Compound & Symmetry & Case & Method & Remark & Result \\
\hline
microcline KAlSi$_{3}$O$_{8}$ & - & holes & HSE06 with spin–orbit coupling & The holes are so heavy that they may hop rather than move in bands, which the calculation assumes & thermopower at 300 K for a doping level of 1e+18 cm⁻³ 724 μV/K; thermopower at 300 K for a doping level of 1e+19 cm⁻³ 525 μV/K; thermopower at 300 K for a doping level of 1e+20 cm⁻³ 327 μV/K; thermopower at 300 K for a doping level of 1e+21 cm⁻³ 127 μV/K \\
CaCuO$_{2}$ & P4/mmm, tetragonal & - & r²SCAN & - & rms thermal displacement of Ca atoms parallel to c at 298 K 0.075 Å; square root of the mean-square displacement (MSD) of Ca along an axis normal to c at 298 K 0.078 Å; rms thermal displacement of Cu atoms parallel to c at 298 K 0.088 Å; square root of the mean-square displacement (MSD) of Cu along an axis normal to c at 298 K 0.057 Å; rms thermal displacement of O atoms parallel to c at 298 K 0.106 Å; square root of the mean-square displacement (MSD) of O along an axis normal to c at 298 K 0.076 Å \\